Simulation summary

BLYP gives C54 TiGe2 (Fddd) a calculated energy band gap of 0.00 eV. When TiGe2 (Fddd) is measured, the band gap is 0 eV (metallic, no gap).
r2SCAN predicts that B31 RhGe(0 0 1) (12.9 Å thin film) has a calculated energy band gap of 0.00 eV. In experiments on bulk RhGe (B31 (MnP type), Pnma), the band gap is 0 eV (a metal, no gap).
PBEsol0 predicts that ScIn2GaAl2N6 (Cm) has a calculated energy band gap of 3.43 eV.
PBE0@PBE predicts that AlN has a calculated energy band gap of 6.00 eV. When it is measured, the band gap is 6.23 eV (wurtzite, direct).
HSE06 gives PdP2 (C2/c) a calculated energy band gap of 0.91 eV. As measured, it has a band gap of 0.65 eV.
PW91 predicts that β-Si3N4(0001) (P6_3/m) (5.9 Å thin film) has a calculated energy band gap of 2.27 eV. In the lab, bulk Si3N4 (amorphous) shows a band gap of 5.0 eV (approximate value).
PBE0@PBE gives ZrCl4 (P2/c) a calculated energy band gap of 5.94 eV.
HSE06 gives ordered Sn0.75Ge0.25Te (R3m) a calculated energy band gap of 0.21 eV.